First-principles data

Calculations on AgO4I (space group I-42m) with r²SCAN yield a calculated band gap of 0.2 eV. In the lab, AgO4I (I41/a) shows an optical gap of 1.69 eV (powder, direct, UV-vis diffuse reflectance).
With GGA-PBEsol, we obtain for a (1 0 0)-oriented ferroelectric orthorhombic hafnia surface (5.2 Å film) a mean distance to the nearest neighbour of 2.000 Å, a distance between the film's outermost nuclei of 4.502 Å and a shortest distance between two atoms of 1.996 Å.
With PW91, we obtain for tetragonal ordered In<sub>0.5</sub>Ga<sub>0.5</sub>Bi (space group P4<sub>2</sub>/nmc) a calculated band gap of 0.0 eV.
With PET-MAD-S 1.6 (machine-learned potential), we obtain for hexagonal ScCu<sub>2</sub>N<sub>2</sub>Cl (space group P-6m2) an energy of formation of -0.4 eV per atom.
Calculations on a (11-20)-cut slab of KYF<sub>4</sub> (potassium yttrium tetrafluoride) (about 8 Å thick (on the ordered crystal's own axes), with Rb for the outermost K) with GGA-PBE yield an ionization potential of 7.5 eV.
Calculations on a (0 1 0)-oriented TiSi2-type titanium digermanide surface (4.3 Å film) with GGA-PBE yield a work function of 4.7 eV.
Calculations on the (100) surface of Ni2GeSi (space group Pmn21) (8.5 Å film) with GGA-PBE yield a density of states within about 0.2 eV of the Fermi level of 0.485 states/eV per atom.
Calculations on a (11-20)-oriented wurtzite aluminium phosphide surface (7.7 Å film) with HSE06 yield a calculated band gap of 2.6 eV. Measurements on bulk AlP (F-43m) find a band gap of 2.5 eV (0 K).